Calculated properties

Compound & Symmetry & Case & Method & Remark & Result \\
\hline
Sr2IrPtGa4 & #38 & -0.75% equibiaxial strain in (001) & PET-MAD-S 1.6 (machine-learned potential) & - & strain energy per atom 1.132 meV atom⁻¹; average in-plane stress (σxx + σyy)/2 (tensile > 0) -1.117 GPa \\
In2Al5As4Sb3 & #160 & uniaxial [0001] strain of +1.5%, laterally clamped & r2SCAN & - & strain energy per atom 2.312 meV atom⁻¹; uniaxial stress (tension positive) 1.797 GPa \\
MgCuZn2Se4 & #121 & -2% [100] uniaxial strain & PET-OMat-S (machine-learned potential) & - & strain energy per atom 0.757 meV atom⁻¹; uniaxial stress (tension positive) -0.518 GPa \\
NaLaTi2O6 & P4/mmm & -2% biaxial strain in the (100) plane & PBEsol & - & strain energy per atom 12.88 meV atom⁻¹; average in-plane stress (σxx + σyy)/2 (tensile > 0) -8.981 GPa \\
ordered Cd0.5Zn0.5S & #115 & +1.6% equibiaxial strain in (110) & PET-OMat-S (machine-learned potential) & - & strain energy per atom 2.374 meV atom⁻¹; average in-plane stress (σxx + σyy)/2 (tensile > 0) 1.036 GPa \\
Ge2N2O & #36 & +1.5% [100] uniaxial strain & PBEsol & - & strain energy per atom 1.267 meV atom⁻¹; uniaxial stress (tension positive) 2.236 GPa \\
Ca3RhCu & #11 & -1.6% equibiaxial strain in (100) & PBEsol & - & strain energy per atom 3.150 meV atom⁻¹; average in-plane stress (σxx + σyy)/2 (tensile > 0) -1.216 GPa \\
Ga4Al2P3As3 & Pm & +3.6% uniaxial strain along [100] & GFN1-xTB (tight binding) & - & strain energy per atom 7.862 meV atom⁻¹; uniaxial stress (tension positive) 3.131 GPa \\
CsInI3 & #148 & +1.5% equibiaxial strain in (0001) & r2SCAN & - & strain energy per atom 0.208 meV atom⁻¹; average in-plane stress (σxx + σyy)/2 (tensile > 0) 0.047 GPa \\
HgCdSeTe & P3m1 & -1.2% uniaxial strain along [1-100] & SOGGA & - & strain energy per atom 0.477 meV atom⁻¹; uniaxial stress (tension positive) -0.411 GPa \\
Nb6AlGaC2 & Amm2 & +3% biaxial strain in the (010) plane & PET-OMat-S (machine-learned potential) & - & strain energy per atom 18.64 meV atom⁻¹; average in-plane stress (σxx + σyy)/2 (tensile > 0) 6.244 GPa \\
Mn4FeRu3Ni4Ga4 & #215 & -0.75% [111] uniaxial strain & CHGNet 0.3.0 (machine-learned potential) & - & strain energy per atom 0.076 meV atom⁻¹; uniaxial stress (tension positive) -0.977 GPa \\
D03 Cu3Al & - & -0.5% [111] uniaxial strain & EAM (force field) & - & strain energy per atom 0.242 meV atom⁻¹; uniaxial stress (tension positive) -1.422 GPa \\
Hf2TiS4Se2 & Cm & +0.5% biaxial strain in the (001) plane & r2SCAN+D3(BJ) & - & strain energy per atom 0.472 meV atom⁻¹; average in-plane stress (σxx + σyy)/2 (tensile > 0) 0.832 GPa \\
Zr2Hf2PtSe10 & #156 & +0.75% [11-20] uniaxial strain & r2SCAN+rVV10 & - & strain energy per atom 0.488 meV atom⁻¹; uniaxial stress (tension positive) 0.886 GPa \\
hexagonal La2O3 & P-3m1 & +1.5% shear strain between [1-100] and [0001] & r2SCAN+SOC & - & strain energy per atom 0.741 meV atom⁻¹; tangential stress 0.965 GPa \\
cubic perovskite barium titanate & - & shear strain of +3% between the [001] and [110] directions & r2SCAN & - & strain energy per atom 4.767 meV atom⁻¹; tangential stress 3.975 GPa \\
TiPd2Ag4 & #12 & +1% [010] uniaxial strain & EAM (force field) & doubtful: it relaxed to a cell whose proportions differ from the given one's by over 8% & strain energy per atom 0.251 meV atom⁻¹; uniaxial stress (tension positive) 0.501 GPa \\
MgCdGe & #216 & +0.75% [111] uniaxial strain & PBEsol & - & strain energy per atom 0.084 meV atom⁻¹; uniaxial stress (tension positive) 0.306 GPa \\
MgB2GeO6 & #148 & shear strain of +3% between the [1-100] and [0001] directions & MACE-MPA-0 (machine-learned potential) & - & strain energy per atom 1.781 meV atom⁻¹; tangential stress 2.097 GPa \\
TiZr3SSe7 & P3m1 & +1.2% biaxial strain in the (0001) plane & r2SCAN+D3(BJ) & - & strain energy per atom 3.043 meV atom⁻¹; average in-plane stress (σxx + σyy)/2 (tensile > 0) 1.645 GPa \\
Sn3PbO8 & #6 & +2% equibiaxial strain in (001) & MACE-MPA-0 (machine-learned potential) & - & strain energy per atom 3.297 meV atom⁻¹; average in-plane stress (σxx + σyy)/2 (tensile > 0) 2.072 GPa \\
LaPtSbO6 & P312 & -2.4% biaxial strain in the (10-10) plane & SevenNet-l3i5 (machine-learned potential) & - & strain energy per atom 8.401 meV atom⁻¹; average in-plane stress (σxx + σyy)/2 (tensile > 0) -3.894 GPa \\
Mg2ZnSe2Te & #119 & shear strain of +3.38% between the [100] and [001] directions & PBEsol & - & strain energy per atom 1.823 meV atom⁻¹; tangential stress 0.647 GPa \\